Computed values

| Crystal | System | Theory | Remark | Impurity segregation energy at the most favourable site with respect to a substitutional lattice site in bulk RhAl (negative = exothermic) [eV] |
|---|---|---|---|---|
| niobium atom replacing aluminum at the Σ3 [1-10](111) symmetric tilt grain boundary in RhAl of CsCl type | one solute atom per 0.61 nm² | r²SCAN | not checked against measurements | -0.42 |